Simulation summary

Formula; Symmetry; System; Method; Remark; Result
indium gallium zinc oxide; No. 160; yttrium-on-gallium substitution (Y_{Ga}), ordered structure, neutral charge state, defect concentration 1×10²⁰ cm⁻³; PBEsol (partly with r2SCAN force constants) + T-matrix and Boltzmann transport; "the same calculation in r2SCAN missed its lab check; the real, disordered material conducts heat much less well"; "avg. phonon-defect scattering rate (ΔM only, f = 0.5 THz) 0.00047 ns⁻¹; avg. phonon-defect scattering rate (ΔM only, f = 1 THz) 0.0075 ns⁻¹; avg. phonon-defect scattering rate (ΔM only, f = 1.5 THz) 0.042 ns⁻¹; avg. phonon-defect scattering rate (ΔM only, f = 2 THz) 0.13 ns⁻¹; avg. phonon-defect scattering rate (ΔM only, f = 3 THz) 0.35 ns⁻¹; avg. phonon-defect scattering rate (ΔM only, f = 4 THz) 3.5 ns⁻¹"
alpha-aluminum oxide; No. 167; sulfur-on-oxygen substitution (S_{O}), neutral, defect concentration 1 × 10²⁰ cm⁻³; r2SCAN + T-matrix and Boltzmann transport; this method missed its lab check; "avg. phonon-defect scattering rate (ΔM only, f = 2 THz) 0.025 ns⁻¹; avg. phonon-defect scattering rate (ΔM only, f = 3 THz) 0.14 ns⁻¹; avg. phonon-defect scattering rate (ΔM only, f = 4 THz) 0.48 ns⁻¹; avg. phonon-defect scattering rate (ΔM only, f = 6 THz) 3.7 ns⁻¹; avg. phonon-defect scattering rate (ΔM only, f = 8 THz) 14 ns⁻¹; avg. phonon-defect scattering rate (ΔM only, f = 12 THz) 27 ns⁻¹"
3C-gallium(III) phosphide; -; fluorine-on-phosphorus substitution (F_{P}), defect charge +2, F in a relaxed off-site position, scattering by free carriers excluded, 1e20 defects per cm³; PBEsol (partly with r2SCAN force constants) + T-matrix and Boltzmann transport; the same calculation in r2SCAN missed its lab check on dopants that give free carriers; "avg. phonon-defect scattering rate (ΔM only, f = 0.5 THz) 0.00032 ns⁻¹; avg. phonon-defect scattering rate (ΔM only, f = 1 THz) 0.0055 ns⁻¹; avg. phonon-defect scattering rate (ΔM only, f = 1.5 THz) 0.033 ns⁻¹; avg. phonon-defect scattering rate (ΔM only, f = 2 THz) 0.15 ns⁻¹; avg. phonon-defect scattering rate (ΔM only, f = 3 THz) 1.4 ns⁻¹"
c-boron nitride; -; yttrium-on-boron substitution (Y_{B}), neutral, defect concentration 1 × 10²⁰ cm⁻³; r2SCAN + T-matrix and Boltzmann transport; this method missed its lab check; "avg. phonon-defect scattering rate (ΔM only, f = 3 THz) 1.2 ns⁻¹; avg. phonon-defect scattering rate (ΔM only, f = 4 THz) 5.2 ns⁻¹; avg. phonon-defect scattering rate (ΔM only, f = 6 THz) 97 ns⁻¹; avg. phonon-defect scattering rate (ΔM only, f = 8 THz) 600 ns⁻¹; avg. phonon-defect scattering rate (ΔM only, f = 12 THz) 83 ns⁻¹; avg. phonon-defect scattering rate (ΔM only, f = 16 THz) 60 ns⁻¹"
4H-silicon carbide; -; magnesium-on-carbon substitution (Mg_{C}), 4H, Mg_C(k), q = 0, relaxed to an off-site Mg_i–V_C-like geometry, n_def = 1×10²⁰ cm⁻³; PBEsol (partly with r2SCAN force constants) + T-matrix and Boltzmann transport; "the same calculation in r2SCAN missed its lab check; from a small supercell, whose images affect the defect strongly"; "avg. phonon-defect scattering rate (ΔM only, f = 2 THz) 0.016 ns⁻¹; avg. phonon-defect scattering rate (ΔM only, f = 3 THz) 0.086 ns⁻¹; avg. phonon-defect scattering rate (ΔM only, f = 4 THz) 0.30 ns⁻¹; avg. phonon-defect scattering rate (ΔM only, f = 6 THz) 2.2 ns⁻¹; avg. phonon-defect scattering rate (ΔM only, f = 8 THz) 11 ns⁻¹; avg. phonon-defect scattering rate (ΔM only, f = 12 THz) 7.1 ns⁻¹"
zinc-blende boron phosphide; -; magnesium-on-boron substitution (Mg_{B}), q = -1, n_def = 1 × 10²⁰ cm⁻³, no scattering by free carriers; r2SCAN + T-matrix and Boltzmann transport; this method missed its lab check on dopants that give free carriers; "avg. phonon-defect scattering rate (ΔM only, f = 1.5 THz) 0.0066 ns⁻¹; avg. phonon-defect scattering rate (ΔM only, f = 2 THz) 0.022 ns⁻¹; avg. phonon-defect scattering rate (ΔM only, f = 3 THz) 0.12 ns⁻¹; avg. phonon-defect scattering rate (ΔM only, f = 4 THz) 0.45 ns⁻¹; avg. phonon-defect scattering rate (ΔM only, f = 6 THz) 4.4 ns⁻¹; avg. phonon-defect scattering rate (ΔM only, f = 8 THz) 17 ns⁻¹"
zinc-blende indium(III) phosphide; -; oxygen-on-phosphorus substitution (O_{P}), q = -1, n_def = 1 × 10²⁰ cm⁻³, no scattering by free carriers; PBEsol (partly with r2SCAN force constants) + T-matrix and Boltzmann transport; "the same calculation in r2SCAN missed its lab check on dopants that give free carriers; from a small supercell, whose images affect the defect strongly"; "avg. phonon-defect scattering rate (ΔM only, f = 0.5 THz) 0.00099 ns⁻¹; avg. phonon-defect scattering rate (ΔM only, f = 1 THz) 0.021 ns⁻¹; avg. phonon-defect scattering rate (ΔM only, f = 1.5 THz) 0.21 ns⁻¹; avg. phonon-defect scattering rate (ΔM only, f = 2 THz) 0.84 ns⁻¹; avg. phonon-defect scattering rate (ΔM only, f = 3 THz) 0.11 ns⁻¹"
zinc-blende indium(III) arsenide; No. 216; fluorine-on-arsenic substitution (F_{As}), neutral, off-site F, vacancy–interstitial-like, defect concentration 1×10²⁰ cm⁻³; HSE06 (partly with r2SCAN force constants) + T-matrix and Boltzmann transport; "the same calculation in r2SCAN missed its lab check; rough, as a distortion around the defect is nearly unstable"; "avg. phonon-defect scattering rate (ΔM only, f = 0.5 THz) 0.013 ns⁻¹; avg. phonon-defect scattering rate (ΔM only, f = 1 THz) 0.25 ns⁻¹; avg. phonon-defect scattering rate (ΔM only, f = 1.5 THz) 2.6 ns⁻¹; avg. phonon-defect scattering rate (ΔM only, f = 2 THz) 7.8 ns⁻¹"